First-principles data

Compound	System	Functional	Remark	Adiabatic electron affinity [eV]
gaseous SiMe2Et	name: ethyldimethylsilicon	PBE0-D3(BJ)//ωB97X-D3(BJ)	this method's mean absolute error is over its lab check's limit	0.77